First-principles data

crystal & space group & functional & V/N [Å3/atom] \\
\hline
Mn2IrAl & F-43m & DFT-r2SCAN & 13.8 \\